Computed values

Calculations on the bond scission of adsorbed MoOCl that gives MoCl* and O* on molybdenum (110) with RPBE//rev-vdW-DF2 yield a transition-state energy relative to the adsorbed reactant of 0.47 eV. With r2SCAN+rVV10//rev-vdW-DF2, we obtain for scission of a ring bond in cyclo[CCCH(O)CHCHCH]*, yielding CCHCHCHCH(C)O*, on Ru(10-15) (remark: the same calculation in rev-vdW-DF2 missed its lab check) a transition-state energy relative to the adsorbed reactant of 0.68 eV. Calculations on the dissociation of adsorbed HCO into adsorbed CH and O on CHC-precovered Rh(111) (4.0 CHC per nm²) (lateral cell area: 1.01 nm²) with rev-vdW-DF2 (remark: this method missed its lab check on clean surfaces' barriers; the surface itself rearranges; the layer rearranges into a lower form than its reference; counts from the reactant's rearranged layer) yield a transition-state energy relative to the adsorbed reactant of 1.64 eV.